{"compound": "CoP3", "space_group": "Im-3", "method": "derived from the RPA on formation and cohesion (on r2SCAN's orbitals)", "energy of formation of the compound per atom of phosphorus at the RPA level [eV]": -0.64}